First-principles data

oxygen vacancy, amorphous InGaZnO4, 3 K/ps cooling, simulation cell of 168 atoms, sample ID 8
functional: DD-PBE0 + transition-state theory with r2SCAN prefactors
remark: a learned potential made the glass; not checked against measurements; corrected for the glass's own relaxation
log10 of the defect diffusion coefficient in cm²/s at 100 °C, with the Fermi level at the CBM and trapping at charge 0: -27.2
log10 of the defect diffusion coefficient in cm²/s at 200 °C, with the Fermi level at the CBM and trapping at charge 0: -21.1
log10 of the defect diffusion coefficient in cm²/s at 300 °C, with the Fermi level at the CBM and trapping at charge 0: -17.2
log10 of the defect diffusion coefficient in cm²/s at 400 °C, with the Fermi level at the CBM and trapping at charge 0: -14.5

Si0.5Ge0.5(100) surface with OH bound to the Si atom and H to the Ge atom of each dimer, on alternating sides of the row, C atom (in C5H8O2; bonded to 3 H and C; one of 2 alike) of reacted acetylacetone (enol) (inserted into a surface Ge-Si bond), surface concentration Γ = 0.82 nm⁻²
functional: HSE06 ΔSCF on r2SCAN+rVV10 geometries
remark: not checked against measurements; one random arrangement of the alloy; other products may be lower
C 1s BE shift from Hacac vapor (reference atom: C bonded to 3 H and C, heavy-neighbor distance 1.50 Å): -2.07 eV

gas-phase dissociative ionization e⁻ + InMe2(OAc) → InMe2⁺ + OAc + 2 e⁻
functional: ωB97M-V//ωB97X-D3(BJ)
remark: not checked against measurements
thermochemical reaction threshold ΔE(0 K): 10.47 eV

interstitial H at the metastable form of the coincidence interface of RuAl(110) with O-terminated α-quartz SiO2(0001), one solute per 1.26 nm² of interface, lattice-matched at 10:6 surface cells with a 0° twist, mismatch strain of 1.1% and -1% taken up by SiO2
functional: r²SCAN
remark: not checked against measurements; an idealized interface, with no sites tried inside the SiO2; the partner has distorted; the clean interface may be only metastable; may not be fully relaxed; the host has moments that may be an artifact; the interface was relaxed in a higher electronic state
energy of the solute at its most stable segregation site minus that at an interstitial site in bulk RuAl: -1.17 eV

amorphous Ta2O5 film surface with an areal OH density of 4.7/nm², reaction AcOH* → AcOH at a full inhibitor layer of acetic acid (bound by AcOH + OH* → C2H3O2* + H2O; 3.9 per nm²), lateral cell area: 1.27 nm²
functional: rev-vdW-DF2//r2SCAN+rVV10
remark: r2SCAN+rVV10 missed its lab check on layers' densities and losses; one patch of a glass that a learned potential made; the slab has a lower form
reaction energy before product desorption: 0.33 eV
ΔE_rxn (separated products): 0.78 eV
by-product desorption energy: 0.46 eV

amorphous HfF4 model, reaction Hf(acac)* + F* + Sn(acac)2(g) → Hf(acac)2* + SnF(acac)(g) at a top Hf atom (originally bonded to 6 F), lateral cell area of 1.39 nm²
functional: RPBE//r2SCAN+rVV10
remark: not checked against measurements; a state may be metastable; one site of one small amorphous model
reaction energy of the ligand's uptake: 0.73 eV

Al replacing Ni at the Σ5 (210) symmetric tilt boundary about [001] in fluorite-structured NiSi2, one solute per 1.30 nm² of boundary area
functional: RPBE
remark: not checked against measurements; the fracture surfaces are metastable; the cut leaves faces that lie above the crystal's plain ones
change in ideal work of separation per segregant atom, Rice-Wang thermodynamic model, segregant at its most favourable site on either fracture surface (negative if embrittling): -0.68 eV

gas-phase reaction Si(CH3)2(N(CH3)2)2 + Si(OCH3)(OSiH3)3 → Si(CH3)2(N(CH3)2)(OSi(OSiH3)3) + N(CH3)3, second reactant: a molecular model of a methoxy group; surface modeled: silica
functional: ωB97X-D3(BJ)
S(products) − S(reactants) at 298 K and 1 bar: -69.9 J/(mol K)
zero-point energy difference (products minus reactants): 6.0 kJ mol⁻¹

unsupported 5-cation-layer HfO2 (-111) slab cleaved from the monoclinic P21/c phase, after adsorption of 2 H2O per 44 Å² on each of the two surfaces
functional: r2SCAN+rVV10
remark: not checked against measurements; sensitive to the arrangement of H; the k-mesh can miss a band edge
electron affinity (EA) based on the bulk conduction band edge, averaged over the top and bottom surfaces: 1.98 eV

Si (Fd-3m) with Sb on 1.85% of the Si sites (9.2×10²⁰ cm⁻³), periodic array of neutral dopants, at the undoped r2SCAN lattice, no spin-orbit coupling
functional: LAK on r2SCAN geometries
remark: the same calculation in HSE06 missed its lab check
εF − εv: 1.367 eV
electron optical effective mass: 0.380 mₑ
unscreened plasma frequency: 1.82 eV

Ta-doped Σ3 (112)[1-10] symmetric tilt grain boundary in bcc Mo, lowest-energy site, one solute atom per 0.73 nm²
functional: r²SCAN
distance between the tantalum solute and its closest molybdenum neighbor: 2.76 Å
net Bader charge of the Ta solute: 0.61 e
tantalum solute atomic volume from Voronoi analysis: 16.5 Å^3

Pca2₁ Hf0.5Zr0.5O2 with 12.5% Sb on cation sites, compensated by vacancies on 3.12% of O sites, no applied stress, Hf14Zr14Sb4O62 quasirandom supercell (one configuration), homogeneous reversal via polar-spacer layer interchange
functional: GGA-PBEsol
remark: not checked against measurements
ferroelectric switching barrier: 39.5 meV per formula unit
ΔE between final and initial polarization states, E_final − E_initial, with dopants kept on their original sites: 29.6 meV per formula unit
spontaneous polarization Ps (half the switched charge along c): 40.8 μC cm⁻²

Si0.75Ge0.25(001)/SiO2 heterostructure with the Si0.75Ge0.25 epitaxially strained to Si, Si atom (bonded to 3 Si at 2.36 to 2.44 Å and 1 Ge at 2.66 Å; 2.2 Å from the defect's centre; 2.3 Å into the Si0.75Ge0.25 from the interface) at a Ge vacancy (charge 0; 0.5 Å into the Si0.75Ge0.25 from the interface) in a stack
functional: r2SCAN ΔSCF on HSE06 geometries
remark: atoms' shifts narrowly missed their lab check; one small model of the interface; the alloy is an ordered stand-in; atoms move off their sites; the frozen core made Si's shifts 12% too large in test molecules
Si 2p binding energy shift referenced to the average in the interior of defect-free Si0.75Ge0.25: 0.12 eV

the gas-phase dissociative ionization e⁻ + SiHFI → SiHI⁺ + F + 2 e⁻
functional: CCSD(T)//ωB97X-D3(BJ)
remark: not checked against measurements
thermochemical reaction threshold ΔE(0 K): 13.79 eV

substitutional Si on the C site near the SiO2/4H-SiC(11-20) interface, interface 2, 3.7 Å deep in SiC (4H polytype), site with Si coordination number 4
functional: HSE
remark: one site in one model; a metastable level; includes a wider rearrangement of the stack; not converged with the cell's size; this method missed its lab check
Fermi level above the 4H-SiC VBM at which charge states +1 and 0 have equal formation energy: 1.04 eV
E_CBM − ε(+1/0) in 4H-SiC: 2.09 eV
E(+1/0) − EV, with EV of amorphous SiO2: 3.17 eV
trap depth below the conduction band of amorphous SiO2, +1/0 transition: 4.31 eV

reaction Rh(chd)* + O* → Rh(cyclo[CH2CHCHCHCHCH])* + OH* on Rh(111), chd: 1,3-cyclohexadiene
functional: optB88-vdW//rev-vdW-DF2
remark: this method puts whole depositions too far uphill
energy of reaction with all species adsorbed separately: -0.08 eV

beta-Si3N4, V_N-Ge_Si complex, 3-fold Si-coordinated N site, mean distance 1.73 Å, total magnetic moment 0 μB for q = +1 and 1 μB for q = 0, metastable configuration for q = +1
functional: HSE
(+/0) defect level above the top of the valence band: 2.59 eV
(+/0) defect level below the bottom of the conduction band: 3.18 eV

amorphous oxide with a metal composition of In:Ga:Zn = 2:3:1, O atom (of a hydroxyl; neighbours Ga at 1.91 Å (which has 5 O), In at 2.16 Å (6 O); H at 0.979 Å; 0.98 Å from the defect) at interstitial H (charge +1; as a hydroxyl; nearest metals Ga at 2.4 Å, Ga at 2.7 Å, In at 2.7 Å, Zn at 2.8 Å and Ga at 2.9 Å)
functional: LAK on r2SCAN geometries
remark: such values missed their lab check; a learned potential made the glass; the sign means little, as η is near 1
¹⁷O NMR quadrupolar coupling parameter C_Q: -6.06 MHz
asymmetry parameter of the nuclear quadrupole interaction: 0.78

gas-phase reaction Rh(hfac)3 → Rh(hfac)2 + hfac, hfac: hexafluoroacetylacetonato
functional: a collision-limit estimate on r2SCAN-D4//PBE0-D3(BJ)
remark: not checked against measurements
log10 of an upper bound on the high-pressure rate constant in s⁻¹ at 200 °C: -14.2
log10 of an upper bound on the high-pressure rate constant in s⁻¹ at 300 °C: -7.8
log10 of an upper bound on the high-pressure rate constant in s⁻¹ at 400 °C: -3.2

fluorine interstitial defect in amorphous In-Ga-Zn oxide of metal composition In:Ga:Zn = 10:1:1, fluoride site at q = -1, F–In bond lengths 2.26 and 2.31 Å, Fermi level at the CBM, referenced to ½F2
functional: DD-PBE0
remark: a learned potential made the glass; not checked against measurements; one site in one model
energy of formation for charge state -1: -3.75 eV

densified form of amorphous SiO2, one CO molecule, static geometry at the minimum-energy site of one simulation cell, centre 2.42 Å from the closest atom of the guest-free glass, closest contact C···O = 2.60 Å
functional: r2SCAN+rVV10
remark: the glass is a bond-switching model
sum of the net Bader charges of the molecule's atoms: -0.02 e
bond length r of the molecule: 1.134 Å
maximum host-atom displacement: 0.26 Å
glass deformation energy E_def: 0.13 eV

SiCl2F2(ads) → SiClF2(ads) + Cl(ads) on Si-terminated IrSi(011) (axes b < a < c)
functional: rev-vdW-DF2
remark: this method missed its lab check
Ea from the adsorbed reactant: 0.70 eV
TS energy vs. gas-phase reactant: 0.32 eV

vapor-phase ligand metathesis of WF6 with BCl3 giving WClF5 and BCl2F
functional: CCSD(T)//ωB97X-D3(BJ)
remark: not checked against measurements
H(products) − H(reactants) at 298 K: -22.7 kJ mol⁻¹

twin boundary parallel to (-112) in β-phase Ga2O3
functional: r²SCAN
remark: from thin grains and few k-points, so it can be tenths of an eV off; the two grains' band edges are offset, which narrows the gap
calculated energy gap Eg: 2.74 eV